Calculated properties

When an O vacancy with 2 N in place of 2 O beside it near the interface of amorphous Al2O3 on amorphous SiO2 (1.2 Å into the a-Al2O3 from interface 1) is calculated with HISS (remark: one site in one model; one charge is only metastable; includes a wider rearrangement of the stack; an unsure charge correction; the same calculation in HSE06 missed its lab check), the Fermi level above the amorphous Al2O3 VBM at which charge states -2 and -3 have equal formation energy is 8.22 eV.
When a near-interface carbon interstitial in Al2O3/4H-SiC(0001) (1.7 Å into the 4H-SiC from interface 2, the C face, (000-1), of 4H-SiC against Al2O3, bonded to 2 C at charge +2, bonded to 2 C + 1 Si at charge -2) is calculated with HSE (remark: one site in one model; a metastable level; includes a wider rearrangement of the stack; the defect moves or rebonds away from this site; not converged with the cell's size; this method missed its lab check), the Fermi level above the amorphous Al2O3 VBM at which charge states +1 and 0 have equal formation energy is 3.33 eV and the E_CBM(a-Al2O3) − ε(+1/0) is 2.10 eV.